Formula; Space group; System; Functional; Remark; Result
IrSF; -; Pb substituting for Ir in a sheet, 1 in 12; LDA; doubtful; vacuum work function 5.47 eV
Sr2AgGa3Ge4; P-4m2; neutral Ga interstitial (Ga_i), 30-atom cell; r²SCAN; -; maximum atomic displacement in the host lattice 2.426 angstrom
cubic KTaO3; -; Re on the Ta site (Re_Ta), 1 in 7; HSE; doubtful: it includes the strain energy of another functional's geometry; energy of substitution 6.26 eV
Fe2Pt2PdNi2; C2/m; (100) surface, 8.1 Å film; r²SCAN; -; net magnetic moment μ 1.31 Bohr magnetons per atom
Sr2RuCoSi2; P-4m2; -; r²SCAN; -; "cell length a 4.076 angstrom; unit cell dimension c 8.792 angstrom"
V3SiGe5; C2; -; GGA-PBEsol; -; "near-Fermi-level density of states (DOS, window half-width ≈ 0.4 eV) 0.516 states/eV per atom; mixing enthalpy with respect to P6422 VSi2 and P6422 VGe2 14.50 meV atom⁻¹"
VW2B2; P4/mbm; Sn on the vanadium site (Sn_V), 1 in 6; r²SCAN+SOC; -; energy of substitution 4.69 eV
In2PN; Pmc21; -; HSE; doubtful: it includes the strain energy of another functional's geometry; mixing enthalpy with respect to P63mc InN and P63mc InP 110.5 meV atom⁻¹
TaW3Mo3N7; Cm; -; r²SCAN; -; "cell length a 7.575 angstrom; lattice parameter b 2.871 angstrom; unit cell dimension c 13.17 angstrom"
Pt4AuSn; P21/m; Al substituting for Pt (next to 1 Au, 10 Pt and 1 Sn), 1 in 16; r²SCAN+SOC; -; near-Fermi-level density of states (DOS, window half-width ≈ 0.4 eV) 0.436 states/eV per atom
GaAl2Te3; C2/m; Si on the Al site (Si_Al) (next to 1 Al and 3 Te), 1 in 12; HSE06+D3(BJ); doubtful: it includes the strain energy of another functional's geometry; energy of substitution 2.06 eV
MgZn2S2Se; P3m1; Cl on the S site (Cl_S) (site 4 of 4), 1 in 16; r²SCAN; -; "cell length a 3.960 angstrom; unit cell dimension c 19.38 angstrom; average of the 4 shortest interatomic distances from the doping site 2.603 angstrom; lattice volume change on a per-atom basis 1.315 %"